1. clean Pd(111) surface, surface Pd atom (bonded to 9 Pd, and to C of the adsorbate; 0.1 Å above the adsorbate-free surface's top heavy atom; one of 5 alike) beside reacted W(CO)6 (split into C5O5W (on Pd) and CO (on Pd)), at a coverage of 0.95/nm²: r2SCAN+rVV10 (remark: other products may be lower) smallest bonded Pd–Pd distance 2.72 Å, maximum Pd–Pd bond length 2.84 Å, Pd(surface)-C(adsorbate) bond distance 2.05 Å